Calculated properties

We ran rev-vdW-DF2 on the decomposition HCOOH* → HCO* + OH* at 1.7 (EtCp) nm⁻² precoverage on Rh(211) (surface cell area 1.78 nm²) (remark: this method missed its lab check on clean surfaces' barriers; the clean surface's cell may differ in width) and found that its change in transition-state energy from the clean surface, with both energies relative to the gas is -0.06 eV. When the bond-breaking step CH3CH(CH3)OH* → CH3CH(CH2)OH* + hydrogen adatom on ruthenium (0001) with a preadsorbed CH2CHCHCH2 density of 2.0 nm⁻² (surface cell area 1.02 nm²) is calculated with RPBE//rev-vdW-DF2, the change in transition-state energy from the clean surface, with both energies relative to the gas is 0.48 eV. When the formation of 2 NH2* from N2H4* on Ir(111) with acac preadsorbed at an areal density of 3.1 nm⁻² (1.61 nm² cell, acac: acetylacetonate) is calculated with RPBE//rev-vdW-DF2 (remark: the layer has a lower arrangement that the search missed; the search may have missed a lower arrangement of the layer; the clean surface's cell may differ in width), the change in transition-state energy from the clean surface, with both energies relative to the gas is 1.38 eV. We ran rev-vdW-DF2 on the reaction MoO2(acac)2* → MoO(acac)2* + O* on Mo(321) precovered with 5.4 CO per nm² (1.67 nm² cell, acac: acetylacetonate) (remark: this method missed its lab check on clean surfaces' barriers; the surface itself rearranges; the layer rearranges into a higher form than its reference, and a lower one may exist; the clean surface was searched harder than the layer; it binds differently on the clean surface) and found that its change in transition-state energy from the clean surface, with both energies relative to the gas is 2.06 eV.